Simulation summary

* Ag$_{2}$SiS$_{3}$ (10-1) (P2$_{1}$/c) on BaMg$_{2}$As$_{2}$ (0001) (P-3m1): r2SCAN+rVV10 work of separation 0.521 J/m², shortest distance across 2.52 Å, interface dipole 0.380 eV